Simulation summary

sp²-bonded amorphous BN, reaction B-N + HF → B-F + H-N of one molecule with one B-N bond, single reaction site picked for a low TS: breaking bond 1.46 Å, first shell of attacked B 3 N, first shell of leaving N 3 B, angles to the bond at leaving atom 95° and 139°
functional: r2SCAN+rVV10
remark: the glass is a bond-switching model
calculated gap of the cell at Γ (before the molecule comes): 2.60 eV
calculated gap of the cell at Γ (with the molecule beside it, before it reacts): 2.71 eV
calculated gap of the cell at Γ (in the product): 2.88 eV

Ta₃N₅ with an amorphous structure, reaction Ta-N + H2O → Ta-OH + H-N of one molecule with one Ta-N bond, attack at the Ta of one TaN7 unit, 2.17 Å bond taken as typical, leaving N shared by 3 Ta at 98° and 100° to this bond
functional: PBE0-D3(BJ) on r2SCAN+rVV10 geometries
remark: a learned potential made the glass
calculated gap of the cell at Γ (before the molecule comes): 3.08 eV

a-SiCN:H with 39 at.% H (modeled as Si₃₆N₂₂C₂₈H₅₄), reaction Si-N + HBr → Si-Br + H-N of one molecule with one Si-N bond, single representative site, d(Si–N) = 1.77 Å, attacked Si coordination: 1 N + 3 C, leaving N coordination: 3 Si, ∠Si–N–Si = 113° and 119° to the breaking bond
functional: r2SCAN+rVV10
remark: the glass is a bond-switching model; the molecule is no longer intact at the start
calculated gap of the cell at Γ (with the molecule beside it, before it reacts): 3.82 eV

a-SiBCN containing 8 at.% H (Si₂₈B₂₄N₅₄C₈H₁₀ cell), reaction Si-C + HBr → Si-Br + H-C of one molecule with one Si-C bond, at one 1.77 Å bond picked for a low product, with the attacked Si bonded to 2 N and 1 C, and the leaving C to 1 B and 2 Si at angles of 110° and 117° to the bond
functional: PBE0-D3(BJ) on r2SCAN+rVV10 geometries
remark: the glass is a bond-switching model; this glass's gap and easiest reactions may be those of defects
calculated gap of the cell at Γ (before the molecule comes): 4.09 eV

a-SiOCN containing 11 at.% H (Si₄₀O₄₀N₁₈C₁₀H₁₄ cell), reaction Si-N + H2 → Si-H + H-N of one molecule with one Si-N bond, at a representative 1.77 Å Si–N bond, attacked Si coordinated by 1 O, 2 N and 1 C, leaving N by 3 Si at 107° and 122° to the bond
functional: PBE0-D3(BJ) on r2SCAN+rVV10 geometries
remark: the glass is a bond-switching model
calculated gap of the cell at Γ (before the molecule comes): 6.46 eV
calculated gap of the cell at Γ (with the molecule beside it, before it reacts): 6.55 eV

P-doped silica glass (PSG, atomic P/Si = 1/8, Si₃₂P₄O₇₄ supercell), reaction P-O + H2O → P-OH + H-O of one molecule with one P-O bond, for one 1.56 Å P–O bond chosen for a low-energy transition state, attacked P bonded to 4 O, leaving O bonded to 1 P and 1 Si with a bond angle of 153°
functional: PBE0-D3(BJ) on r2SCAN+rVV10 geometries
remark: the glass is a bond-switching model; the highest of 2 saddles; the H passes by way of another atom; a higher saddle may lie on the way
calculated gap of the cell at Γ (at the transition state): 6.95 eV

Al₂O₃ with an amorphous structure, reaction Al-O + NH3 → Al-NH2 + H-O of one molecule with one Al-O bond, attack at the Al of one AlO4 unit, 1.77 Å bond taken as typical, leaving O shared by 3 Al at 115° and 118° to this bond
functional: PBE0-D3(BJ) on r2SCAN+rVV10 geometries
remark: a learned potential made the glass
calculated gap of the cell at Γ (before the molecule comes): 6.23 eV
calculated gap of the cell at Γ (with the molecule beside it, before it reacts): 6.31 eV

non-crystalline SiO₂ with 1 mol of OH per 6 mol of Si (simulation cell Si₃₆O₇₅H₆), reaction Si-OH + H2O → Si-OH + H2O of one molecule with one Si-OH bond, one representative site: d(Si–O) = 1.62 Å, ∠Si–O–H = 118°, attacked Si neighbors 4 O, leaving O neighbors 1 H + 1 Si
functional: PBE0-D3(BJ) on r2SCAN+rVV10 geometries
remark: the glass is a bond-switching model; the highest of 2 saddles
calculated gap of the cell at Γ (at the transition state): 7.75 eV

MgSiO₃ with an amorphous structure, reaction Si-O + HF → Si-F + H-O of one molecule with one Si-O bond, at a representative 1.7 Å Si–O bond, with the attacked Si coordinated by 4 O, and the leaving O by 2 Si and 1 Mg at 110° and 111° to that bond
functional: PBE0-D3(BJ) on r2SCAN+rVV10 geometries
remark: a learned potential made the glass; the search may have missed a lower form
calculated gap of the cell at Γ (in the product): 6.11 eV

Al₂SiO₅ with an amorphous structure, reaction Al-O + HF → Al-F + H-O of one molecule with one Al-O bond, at one 1.72 Å bond selected for a low transition-state energy, attacked Al coordinated by 4 O, leaving O by 1 Si and 1 Al, Al–O–Si angle 121°
functional: PBE0-D3(BJ) on r2SCAN+rVV10 geometries
remark: a learned potential made the glass; the attacked bond doesn't fully break
calculated gap of the cell at Γ (at the transition state): 6.52 eV
calculated gap of the cell at Γ (in the product): 6.21 eV

amorphous SiO2 of ordinary density, built by bond switching, reaction Si-O + NH3 → Si-NH2 + H-O of one molecule with one Si-O bond, at one 1.63 Å bond picked for a low transition state, with the attacked Si bonded to 4 O, and the leaving O to 2 Si at an angle of 133° to the bond
functional: r2SCAN+rVV10
remark: the glass is a bond-switching model
calculated gap of the cell at Γ (before the molecule comes): 6.28 eV
calculated gap of the cell at Γ (with the molecule beside it, before it reacts): 5.85 eV
calculated gap of the cell at Γ (at the transition state): 5.20 eV
calculated gap of the cell at Γ (in the product): 5.08 eV

hydrogenated amorphous Si network (H₁₂Si₁₀₈) in which 10% of the atoms are H, reaction Si-H + HF → Si-F + H2 of one molecule with one Si-H bond, at one 1.49 Å bond picked as typical, with the attacked Si bonded to 2 H and 2 Si, and the leaving H to 1 Si
functional: r2SCAN+rVV10
remark: a learned potential made the glass
calculated gap of the cell at Γ (before the molecule comes): 1.36 eV
calculated gap of the cell at Γ (with the molecule beside it, before it reacts): 1.34 eV
calculated gap of the cell at Γ (at the transition state): 1.34 eV
calculated gap of the cell at Γ (in the product): 1.35 eV

fluorosilicate glass (SiOF) with 7% F (modelled as Si36F8O68), reaction Si-O + H2 → Si-H + H-O of one molecule with one Si-O bond, at one 1.62 Å bond picked for a low transition state, with the attacked Si bonded to 1 F and 3 O, and the leaving O to 2 Si at an angle of 135° to the bond
functional: r2SCAN+rVV10
remark: the glass is a bond-switching model
calculated gap of the cell at Γ (before the molecule comes): 6.39 eV
calculated gap of the cell at Γ (with the molecule beside it, before it reacts): 6.42 eV
calculated gap of the cell at Γ (at the transition state): 6.29 eV
calculated gap of the cell at Γ (in the product): 6.40 eV

Si₃N₄ with an amorphous structure, reaction Si-N + H2S → Si-SH + H-N of one molecule with one Si-N bond, single reaction site picked for a low TS: breaking bond 1.82 Å, first shell of attacked Si 4 N, first shell of leaving N 3 Si, angles to the bond at leaving atom 90° and 134°
functional: r2SCAN+rVV10
remark: a learned potential made the glass; the molecule is no longer intact at the start
calculated gap of the cell at Γ (with the molecule beside it, before it reacts): 3.37 eV

hydrogen-free a-SiOC containing 9 at.% carbon (Si₄₂C₁₀O₆₄ cell), reaction Si-C + NH3 → Si-NH2 + H-C of one molecule with one Si-C bond, at a 1.89 Å scissile bond chosen as representative, where the attacked silicon has 3 O and 1 C ligands and the leaving carbon binds 4 Si, its other bonds at 107°, 114° and 117° to this one
functional: PBE0-D3(BJ) on r2SCAN+rVV10 geometries
remark: the glass is a bond-switching model
calculated gap of the cell at Γ (before the molecule comes): 7.16 eV
calculated gap of the cell at Γ (with the molecule beside it, before it reacts): 7.04 eV
calculated gap of the cell at Γ (at the transition state): 5.53 eV
calculated gap of the cell at Γ (in the product): 6.61 eV

Ta₂O₅ with an amorphous structure, reaction Ta-O + HF → Ta-F + H-O of one molecule with one Ta-O bond, a single typical 1.84 Å bond between the attacked Ta (bound to 6 O) and the leaving O (bound to 2 Ta, bond angle 145°)
functional: PBE0-D3(BJ) on r2SCAN+rVV10 geometries
remark: a learned potential made the glass; the attacked bond doesn't fully break; a higher saddle may lie on the way
calculated gap of the cell at Γ (at the transition state): 5.50 eV

a-SiC:H with 42 at.% H (modeled as Si₄₀C₄₄H₆₀), reaction Si-C + HF → Si-F + H-C of one molecule with one Si-C bond, for cleavage of one typical Si–C bond of length 1.92 Å, Si center bound to 4 C, departing C bound to 2 H and 2 Si, angles at C of 103°, 109° and 120° to the bond
functional: PBE0-D3(BJ) on r2SCAN+rVV10 geometries
remark: the glass is a bond-switching model; the highest of 2 saddles
calculated gap of the cell at Γ (at the transition state): 3.56 eV

AlN with an amorphous structure, reaction Al-N + NH3 → Al-NH2 + H-N of one molecule with one Al-N bond, one Al–N bond (2.06 Å, chosen for a low saddle-point energy), Al under attack 5-fold coordinated by N, leaving N 4-fold by Al at 99°, 116° and 137° to the bond
functional: PBE0-D3(BJ) on r2SCAN+rVV10 geometries
remark: a learned potential made the glass
calculated gap of the cell at Γ (before the molecule comes): 4.21 eV
calculated gap of the cell at Γ (with the molecule beside it, before it reacts): 4.28 eV
calculated gap of the cell at Γ (at the transition state): 4.28 eV
calculated gap of the cell at Γ (in the product): 4.27 eV

La₂Si₂O₇ with an amorphous structure, reaction Si-O + H2O → Si-OH + H-O of one molecule with one Si-O bond, at a representative 1.64 Å Si–O bond, with the attacked Si coordinated by 4 O, and the leaving O by 1 Si and 2 La at 95° and 118° to that bond
functional: PBE0-D3(BJ) on r2SCAN+rVV10 geometries
remark: a learned potential made the glass; the highest of 3 saddles; a higher saddle may lie on the way
calculated gap of the cell at Γ (at the transition state): 6.91 eV

CaMgSi₂O₆ with an amorphous structure, reaction Mg-O + H2O → Mg-OH + H-O of one molecule with one Mg-O bond, at one 1.91 Å bond picked as typical, with the attacked Mg bonded to 4 O, and the leaving O to 1 Si, 1 Mg and 1 Ca at angles of 98° and 142° to the bond
functional: PBE0-D3(BJ) on r2SCAN+rVV10 geometries
remark: a learned potential made the glass; the attacked bond doesn't fully break
calculated gap of the cell at Γ (at the transition state): 6.40 eV
calculated gap of the cell at Γ (in the product): 6.53 eV

carbon-doped oxide (SiCOH) with two CH3 for every three Si (amorphous Si₂₇C₁₈O₄₅H₅₄ model), reaction Si-O + H2S → Si-SH + H-O of one molecule with one Si-O bond, at one 1.64 Å bond selected for a low product energy, attacked Si coordinated by 3 O and 1 C, leaving O by 2 Si, Si–O–Si angle 134°
functional: PBE0-D3(BJ) on r2SCAN+rVV10 geometries
remark: the glass is a bond-switching model
calculated gap of the cell at Γ (before the molecule comes): 7.88 eV
calculated gap of the cell at Γ (with the molecule beside it, before it reacts): 6.78 eV
calculated gap of the cell at Γ (at the transition state): 6.15 eV
calculated gap of the cell at Γ (in the product): 6.86 eV